DFT results

Compound  Space group  Theory  Density of states N(E) averaged over approximately EF ± 0.2 eV [states/eV per atom]  Maximum spin magnetic moment on a single atom [Bohr magnetons]  Largest magnitude of the atomic orbital moment μL [Bohr magnetons]
tetragonal NdCuCoP₂  I4̄m2, no. 119  PBEsol+SOC  1.507  2.909  2.290